{"compound": "polar orthorhombic (Pca21) HfO2 with Sr on 3.12% of the cation sites and compensating vacancies on 1.56% of the O sites", "system": "(111) film at +1% biaxial strain, one quasi-random Hf31SrO63 cell", "method": "r²SCAN+rVV10", "CN_eff(Sr)": 6.3, "mean bond length of strontium atoms [Å]": 2.442, "CN_eff(Hf)": 6.6, "mean bond length of hafnium atoms [Å]": 2.133, "CN_eff(O)": 3.3, "mean bond length of oxygen atoms [Å]": 2.135}